Computed values

We ran HISS on a Ga vacancy with added 3 H near the interface of Al2O3 on As-terminated In0.5Ga0.5As(001) (5.4 Å into the In0.5Ga0.5As from interface 1, the upper As-terminated (001) face of In0.5Ga0.5As against Al2O3) (remark: one site in one model; one charge is only metastable; the same calculation in HSE06 missed its lab check) and found that its (+2/0) charge transition level above the VBM of In<sub>0.5</sub>Ga<sub>0.5</sub>As is -0.10 eV and its (+1/0) charge transition level above the VBM of In<sub>0.5</sub>Ga<sub>0.5</sub>As is -0.47 eV.